Computed values

Formula & System & Theory & Remark & Result \\
\hline
SiBr2* → SiBr* + Br* on Si-terminated C54-TiSi2(111) (17.6 preadsorbed Si/nm²) & 1.36 nm² cell & rev-vdW-DF2 & this method missed its lab check on clean surfaces' barriers; the surface itself rearranges; the layer rearranges into a lower form than its reference; the layer has a lower arrangement that the search missed; the barrier may be far too high, as the path may not begin at the reactant's lowest pose; the search may have missed a lower arrangement of the layer & activation energy (Ea) relative to the adsorbed reactant state 0.52 eV; reverse activation barrier from the separately adsorbed products 0.92 eV \\
a-SiO2 with an OH site density of 4.1 sites/nm² & reaction W(CO)6 → W(CO)5* + CO at a full inhibitor layer of (dimethylamino)trimethylsilane (bound by SiMe3(NMe2) + H* → SiC3H9* + C2H7N; 2.8 per nm²), less one molecule per cell,, 1.45 nm² cell, gas at 10 Pa & transition-state theory on r2SCAN+rVV10 & not checked against measurements; one patch of a glass that a learned potential made; the slab has a lower form; with estimated vibrations & activation energy of the reaction from the adsorbed state, from the local Arrhenius slope at 250 °C 1.66 eV; base-10 logarithm of the Arrhenius A factor for reaction from the adsorbed precursor state in s⁻¹ at 250 °C 12.1; log10[k(250 °C)/s⁻¹] for the adsorbed precursor state reacting -3.9; common logarithm of the rate coefficient for the reverse process (per second) at 250 °C 8.1; Ea,des of the gaseous product at 250 °C (Arrhenius) 0.08 eV; log10 A (s⁻¹) for desorption of the gaseous product at 250 °C 13.7 \\